Simulation summary

At the hybrid DFT (HSE06) level, a C_i-C_i pair in C in Fd-3m, cubic (charge -1, spin 1/2, about C1 symmetry, nucleus: C with 3 C at 1.36 to 1.43 Å, part of the defect, 2.21 Å from the atom with the most spin) shows a ¹³C isotropic hyperfine parameter a_iso of 163 MHz, an axial component b of the carbon-13 hyperfine tensor (A∥ = a + 2b) of 32.1 MHz, a site spin magnetisation (Voronoi-cell integration) of 0.275 electrons, an atomic s spin population ρs (PAW sphere) of 0.027 electrons and an atomic p spin population ρp (PAW sphere) of 0.176 electrons.
At the r²SCAN on HSE06 geometries level, the point defect B_C in 3C-SiC (3C polytype, charge 0, spin 1/2, about C1 symmetry, nucleus: C with 4 Si at 1.88 to 1.90 Å, 3.12 Å from the atom with the most spin) (remark: in a test radical the isotropic part was over 25% off the all-electron value) shows a ¹³C isotropic hyperfine parameter a_iso of 15.9 MHz and an axial component b of the carbon-13 hyperfine tensor (A∥ = a + 2b) of 6.56 MHz.
At the DD-PBE0 on HSE06 geometries level, a C_O-Ge_Si pair in low quartz (SiO2) (charge 0, spin 1, about C1 symmetry, nucleus: C with 1 Si at 1.79 Å and 1 Ge at 1.85 Å, part of the defect and with the most spin) shows a ¹³C isotropic hyperfine parameter a_iso of 146 MHz, an axial component b of the carbon-13 hyperfine tensor (A∥ = a + 2b) of -37.1 MHz and a site spin magnetisation (Voronoi-cell integration) of 1.750 electrons.
According to r²SCAN on HSE06 geometries, C on O's site in HfO2 in Pca21 (charge +3, spin 1/2, on the O site with 4 Hf at a mean 2.18 Å, about C1 symmetry, nucleus: C with 2 O at 1.39 Å and 3 Hf at 2.25 to 2.74 Å, part of the defect and with the most spin) (remark: the electron may be partly the host's own; in a test radical the isotropic part was over 25% off the all-electron value) has a ¹³C isotropic hyperfine parameter a_iso of 135 MHz and an axial component b of the carbon-13 hyperfine tensor (A∥ = a + 2b) of 67.8 MHz.
At the PBEsol on HSE06 geometries level, the point defect C_O in ordered Hf0.5Zr0.5O2 in Pc, monoclinic (polar orthorhombic phase, Hf and Zr in alternate (001) planes, charge -1, spin 1/2, on the O site with 2 Hf and 2 Zr at a mean 2.19 Å, about C1 symmetry, nucleus: C with 2 Hf at 2.14 to 2.23 Å and 2 Zr at 2.19 to 2.21 Å, part of the defect and with the most spin) (remark: this charge is never the stable one) shows a ¹³C isotropic hyperfine parameter a_iso of 31.8 MHz, an axial component b of the carbon-13 hyperfine tensor (A∥ = a + 2b) of 52.2 MHz and a site spin magnetisation (Voronoi-cell integration) of 0.607 electrons.
At the PBEsol on HSE06 geometries level, a C_Si-C_i pair in diamond cubic Si in Fd-3m, cubic (charge 0, spin 1, about D2d symmetry, nucleus: C with 1 C at 1.42 Å and 2 Si at 1.90 Å, part of the defect and with the most spin, mean of 2 alike) shows a ¹³C isotropic hyperfine parameter a_iso of 13.7 MHz, an axial component b of the carbon-13 hyperfine tensor (A∥ = a + 2b) of 19.6 MHz and a site spin magnetisation (Voronoi-cell integration) of 0.470 electrons.